Calculated properties

Compound  Space group  Functional  Remark  Result
BaSrNH  Cm  HSE06@PBE  -  theoretical smallest direct gap 2.891 eV
La6Co2Pd  P-31c  HSE  doubtful: it includes the strain energy of another functional's geometry  formation energy -0.1 eV/atom
MoCr3B4  Pm  GGA-PBEsol  -  density 7.019 g/cm³; mean distance to the nearest neighbour 1.977 Å; lattice constant a 4.252 Å; lattice constant b 2.940 Å; lattice constant c 5.589 Å; β of the conventional cell 91.77 °
Pt3Fe3Cu2  Cmmm  DFT-LDA  -  density of states within about 0.2 eV of the Fermi level 0.793 states/eV per atom; spin polarisation near the Fermi level -56.90 %; largest spin moment on one atom 2.947 μB